Computed values

Formula, Space group, Case, Functional, Remark, Result
zinc-blende Si₀.₅Ge₀.₅, -, "vacancy–carbon defect pair (V_Si–C_Si), an ordered alloy, charge +1, spin 1/2, about Cs symmetry, nucleus: Si with 4 Ge at 2.39 to 2.47 Å, 2.47 Å from the atom with the most spin, mean of 2 alike", PBEsol on HSE06 geometries, sensitive to the k-mesh, net spin within the atom's Voronoi cell 0.030 electrons
"SiF₂CH₃ adsorption on Ni-terminated δ-Ni₂Si(100), axes ordered b < a < c", -, -, rev-vdW-DF2, this method missed its lab check, "formation energy ΔEf with respect to gaseous CH₄, SiH₄, HF and H₂ -3.35 eV"
Si2ON2, Cmc21, Ta on Si's site, DFT (r2SCAN), this charge state isn't settled, nearest-neighbor Ta-O distance (charge state +1) 1.86 Å; displacement of Ta from the lattice site in charge state +1 0.12 Å; nearest-neighbor Ta-O distance (charge state 0) 1.89 Å; displacement of Ta from the lattice site in charge state 0 0.24 Å; nearest-neighbor Ta-O distance (charge state -2) 1.82 Å; displacement of Ta from the lattice site in charge state -2 0.70 Å
the aqueous cleavage of the Ge-O bond of GeF3-OSiH3 (a cluster model of SiGe's oxide) by H3PO4, -, "3 further explicit waters, etchant at 1 mol/L, associative path", ωB97M-V/SMD//B3LYP-D4, this method missed its lab check, "Gibbs free energy of the first intermediate (adduct) relative to the separated reactants at 25 °C -26.8 kJ mol⁻¹; Gibbs free energy of TS2 (Ge–O bond formation) relative to the separated reactants at 25 °C -15.7 kJ mol⁻¹; ΔG of the second intermediate vs. separated reactants (adduct, 25 °C) -52.1 kJ mol⁻¹; free energy of adduct intermediate IM3 with respect to the isolated reactants at 25 °C -43.7 kJ mol⁻¹; ΔG‡ of TS4 (H transfer) measured from the separated reactants at 25 °C -33.6 kJ mol⁻¹; G(INT4, adduct) − G(separated reactants) at 25 °C -36.3 kJ mol⁻¹"
ZrO2, P42/nmc, Ru on Zr's site, DFT (r2SCAN), -, QTAIM charge of the Ru atom with the defect in the +4 charge state 2.28 e; QTAIM charge of the Ru atom with the defect in the +2 charge state 2.28 e; QTAIM charge of the Ru atom with the defect in the +1 charge state 2.19 e; QTAIM charge of the Ru atom with the defect in the -1 charge state 1.56 e; QTAIM charge of the Ru atom with the defect in the -4 charge state 0.38 e
F-terminated α-cristobalite SiO₂(101) surface (4.9 F/nm²) after replacement of 3.7 O atoms per nm² with 2 F each, -, "reaction O(surface) + 2 HF(g) → 2 F(surface) + H2O(g), simulation cell with a 1.63 nm² cross-section parallel to the surface", RPBE//r2SCAN+rVV10, not checked against measurements, average ΔE of reaction over the coverage range from zero to the present coverage -0.63 eV; average reaction energy from 2.5 per nm² to this coverage -0.48 eV
"polar o-phase ZrO₂ (Pca2_1) doped with La on 6.25% of cation sites, with 1.56% of the O sites vacant for charge compensation and a further 3.12% vacant uncompensated", -, "stress-free, one Zr₃₀La₂O₆₁ SQS, monodomain, 1 = long axis, 3 = polarization direction with fluorite as the nonpolar reference", hybrid DFT (HSE06), not checked against measurements, "piezoelectric coefficient d33 -2.5 pm/V; piezoelectric coefficient d31 -3.7 pm/V; piezoelectric coefficient d32 -2.7 pm/V; piezoelectric coefficient d15 -4.1 pm/V; piezoelectric coefficient d24 6.3 pm/V; piezoelectric strain coefficient d33,f of a laterally clamped film, along c -4.47 pm/V"
gas-phase elimination of an atomic fluorine anion from WF₃(NH₂)⁻ to leave WF₂(NH₂), -, -, ωB97M-V//ωB97X-D3(BJ), not checked against measurements; a ground state's spin is unsure, 0 K dissociation energy 3.29 eV